| compound | space group | method | result |
|---|---|---|---|
| trigonal BaRu₂O₆ | P3̄1m, no. 162 | DFT-r2SCAN | current spin polarization along the optimal direction 0.0 %; largest altermagnetic band splitting 0.00 eV; avg. altermagnetic splitting ΔE_avg 0.000 eV |
| monoclinic LiCa₂OsO₆ | P2₁/c, no. 14 | DFT-r2SCAN | current spin polarization along the optimal direction 0.0 %; largest altermagnetic band splitting 0.00 eV; avg. altermagnetic splitting ΔE_avg 0.000 eV; energy gain of the most stable altermagnetic configuration over the lowest non-altermagnetic one -24.4 meV per magnetic atom |
| NiAs-type iron(II) sulfide | - | DFT-r2SCAN | current spin polarization along the optimal direction 0.0 %; largest altermagnetic band splitting 0.21 eV; avg. altermagnetic splitting ΔE_avg 0.054 eV; energy gain of the most stable altermagnetic configuration over the lowest non-altermagnetic one 23.3 meV per magnetic atom |
| MgMn2GeN | P4/mmm | DFT-r2SCAN | current spin polarization along the optimal direction 26 %; largest altermagnetic band splitting 1.87 eV; avg. altermagnetic splitting ΔE_avg 0.539 eV; energy gain of the most stable altermagnetic configuration over the lowest non-altermagnetic one 50.9 meV per magnetic atom |
| tetragonal LiMnP | P4/nmm, no. 129 | DFT-r2SCAN | current spin polarization along the optimal direction 0.0 %; largest altermagnetic band splitting 0.00 eV; avg. altermagnetic splitting ΔE_avg 0.000 eV |
| orthorhombic KIrTaO₆ | Imm2, no. 44 | r2SCAN+rVV10 | current spin polarization along the optimal direction 0.0 %; largest altermagnetic band splitting 0.00 eV; avg. altermagnetic splitting ΔE_avg 0.000 eV; energy gain of the most stable altermagnetic configuration over the lowest non-altermagnetic one -23.2 meV per magnetic atom |
| trigonal NiTc₂O₈ | P3̄, no. 147 | DFT-r2SCAN | current spin polarization along the optimal direction 0.0 %; largest altermagnetic band splitting 0.00 eV; avg. altermagnetic splitting ΔE_avg 0.000 eV |
| monoclinic NaMnCl₄ | P2₁/c, no. 14 | r2SCAN+U | current spin polarization along the optimal direction 0.0 %; largest altermagnetic band splitting 0.00 eV; avg. altermagnetic splitting ΔE_avg 0.000 eV; energy gain of the most stable altermagnetic configuration over the lowest non-altermagnetic one -32.2 meV per magnetic atom |
| orthorhombic La₂AuRuO₆ | Pnnm, no. 58 | DFT-r2SCAN | current spin polarization along the optimal direction 0.0 %; largest altermagnetic band splitting 0.00 eV; avg. altermagnetic splitting ΔE_avg 0.000 eV; energy gain of the most stable altermagnetic configuration over the lowest non-altermagnetic one -8.1 meV per magnetic atom |
| Mn3GaN | Pm-3m | DFT-r2SCAN | current spin polarization along the optimal direction 0.0 %; largest altermagnetic band splitting 0.00 eV; avg. altermagnetic splitting ΔE_avg 0.000 eV |
| monoclinic CoMnPN₃ | Cc, no. 9 | r2SCAN+rVV10 | current spin polarization along the optimal direction 0.0 %; largest altermagnetic band splitting 0.00 eV; avg. altermagnetic splitting ΔE_avg 0.000 eV; energy gain of the most stable altermagnetic configuration over the lowest non-altermagnetic one -68.2 meV per magnetic atom |
| monoclinic MnFeO₂(OH)₂ | P2₁, no. 4 | r2SCAN+U | current spin polarization along the optimal direction 0.0 %; largest altermagnetic band splitting 0.00 eV; avg. altermagnetic splitting ΔE_avg 0.000 eV; energy gain of the most stable altermagnetic configuration over the lowest non-altermagnetic one -31.3 meV per magnetic atom |
| tetragonal KCrO₂ (potassium chromite) | I4̄2d, no. 122 | DFT-r2SCAN | current spin polarization along the optimal direction 0.0 %; largest altermagnetic band splitting 0.00 eV; avg. altermagnetic splitting ΔE_avg 0.000 eV; energy gain of the most stable altermagnetic configuration over the lowest non-altermagnetic one -359.2 meV per magnetic atom |
| VO2 | Pca21 | r2SCAN+U | current spin polarization along the optimal direction 0.0 %; largest altermagnetic band splitting 0.00 eV; avg. altermagnetic splitting ΔE_avg 0.000 eV; energy gain of the most stable altermagnetic configuration over the lowest non-altermagnetic one -74.0 meV per magnetic atom |
| orthorhombic K₂NaCoF₆ | Immm, no. 71 | r2SCAN+U | current spin polarization along the optimal direction 0.0 %; largest altermagnetic band splitting 0.00 eV; avg. altermagnetic splitting ΔE_avg 0.000 eV |
| orthorhombic Na₂CoCl₄ (sodium tetrachlorocobaltate) | Pnma, no. 62 | r2SCAN+rVV10 | current spin polarization along the optimal direction 0.0 %; largest altermagnetic band splitting 0.00 eV; avg. altermagnetic splitting ΔE_avg 0.000 eV; energy gain of the most stable altermagnetic configuration over the lowest non-altermagnetic one -0.9 meV per magnetic atom |
| K2MnCl6 | Fm-3m | r2SCAN+U | current spin polarization along the optimal direction 0.0 %; largest altermagnetic band splitting 0.00 eV; avg. altermagnetic splitting ΔE_avg 0.000 eV |
| spinel iron orthogermanate | - | r2SCAN+rVV10 | current spin polarization along the optimal direction 0.0 %; largest altermagnetic band splitting 0.00 eV; avg. altermagnetic splitting ΔE_avg 0.000 eV; energy gain of the most stable altermagnetic configuration over the lowest non-altermagnetic one -42.4 meV per magnetic atom |
| orthorhombic Ca₂MnGaO₅ | Ima2, no. 46 | r2SCAN+U | current spin polarization along the optimal direction 0.0 %; largest altermagnetic band splitting 0.00 eV; avg. altermagnetic splitting ΔE_avg 0.000 eV; energy gain of the most stable altermagnetic configuration over the lowest non-altermagnetic one -11.6 meV per magnetic atom |
| tetragonal CrSnSbO₆ | P4₂nm, no. 102 | r2SCAN+U | current spin polarization along the optimal direction 0.0 %; largest altermagnetic band splitting 0.00 eV; avg. altermagnetic splitting ΔE_avg 0.000 eV; energy gain of the most stable altermagnetic configuration over the lowest non-altermagnetic one -1.3 meV per magnetic atom |
| monoclinic KFe₂TaSe₄ | Cm, no. 8 | r2SCAN+rVV10 | current spin polarization along the optimal direction 0.0 %; largest altermagnetic band splitting 0.00 eV; avg. altermagnetic splitting ΔE_avg 0.000 eV; energy gain of the most stable altermagnetic configuration over the lowest non-altermagnetic one -19.0 meV per magnetic atom |
| orthorhombic LiMgIrO₄ | Imma, no. 74 | DFT-r2SCAN | current spin polarization along the optimal direction 0.0 %; largest altermagnetic band splitting 0.00 eV; avg. altermagnetic splitting ΔE_avg 0.000 eV; energy gain of the most stable altermagnetic configuration over the lowest non-altermagnetic one -23.6 meV per magnetic atom |
| orthorhombic Ba₂MnFeO₅ | Pma2, no. 28 | DFT-r2SCAN | current spin polarization along the optimal direction 0.0 %; largest altermagnetic band splitting 0.00 eV; avg. altermagnetic splitting ΔE_avg 0.000 eV; energy gain of the most stable altermagnetic configuration over the lowest non-altermagnetic one -5.9 meV per magnetic atom |
| hexagonal Mn₂AsF | P6̄m2, no. 187 | DFT-r2SCAN | current spin polarization along the optimal direction 0.0 %; largest altermagnetic band splitting 0.15 eV; energy gain of the most stable altermagnetic configuration over the lowest non-altermagnetic one 6.4 meV per magnetic atom |